We ran optB88-vdW//r²SCAN+rVV10 on the reaction O-[C3H9Si]* + SiH2(NEt2)2 → O-SiH2(NEt2)* + [C3H9Si]NEt2 (SiH2(NEt2)2 = bis(diethylamino)silane) at a full inhibitor layer of (dimethylamino)trimethylsilane (bound by SiMe3(NMe2) + H* → SiC3H9* + C2H7N; 0.7 per nm²) on methylated amorphous SiO2 with 2.8 Si-CH3/nm² and 1.4 OH/nm² (model of SiOCH) (A = 1.45 nm² per cell) (remark: not checked against measurements; an unconfirmed saddle; one patch of a glass that a learned potential made; the slab may have a lower form) and found that its apparent barrier (transition state vs. separated reactants) is 0.82 eV and its energy barrier with respect to the adsorbed state is 1.89 eV.
When the reaction O-H* + Hf(MeCp)2Me2 → O-Hf(MeCp)Me2* + MeCpH (Hf(MeCp)2Me2 = dimethylbis(methylcyclopentadienyl)hafnium) at a full inhibitor layer of bis(dimethylamino)dimethylsilane (bound by SiMe2(NMe2)2 + H* → SiC4H12N* + C2H7N; 1.7 per nm²) on amorphous HfO2 surface bearing 6.7 OH groups per nm² (A = 1.19 nm² per cell) is calculated with r²SCAN+rVV10 (remark: not checked against measurements; a higher saddle may lie on the way; a surface atom is drawn up, over an unknown barrier; an unconfirmed saddle; one patch of a glass that a learned potential made), the apparent barrier (transition state vs. separated reactants) is 2.64 eV and the ΔE‡ shift of the TS level by the inhibitor (inhibited − uninhibited, best site on each) is 2.69 eV.